{"formula": "CsAlS2", "sg": "C2/c", "xc": "r2SCAN+rVV10", "net magnetic moment μ [μB per atom]": 0.00}
{"formula": "CoAs2O6", "sg": "P-31m", "case": "temperature: 300, grain: 50, mass of: As, mass: 50.9", "xc": "Boltzmann equation in r2SCAN+U, with As's mass set to 50.9", "remark": "without scattering by spins", "b-axis lattice thermal conductivity κ_l at T = 300 K from Boltzmann transport theory in r2SCAN+U, with one element assigned a different mass [W/(m·K)]": 23.71, "phonon thermal conductivity in the c direction at 300 K from the BTE with r2SCAN+U force constants and an artificial mass for one element [W/(m·K)]": 12.30, "mean LTC at 300 K and 50 nm grain size from BTE calculations in r2SCAN with a Hubbard U correction after changing one element's atomic mass [W/(m·K)]": 10.73}
{"formula": "hexagonal MnNiGa", "sg": "P63/mmc", "xc": "DFT-r2SCAN", "shear modulus [GPa]": 67, "Young's modulus of elasticity [GPa]": 174}
{"formula": "Ce2Ir3Al9", "sg": "Cmcm", "xc": "DFT-r2SCAN", "D_calc [g cm⁻³]": 7.69, "E_hull (compound itself excluded from the hull) [meV per atom]": -114, "cohesive energy (E_coh) [eV atom⁻¹]": 5.30, "density of states at the Fermi level [per eV per atom]": 0.52}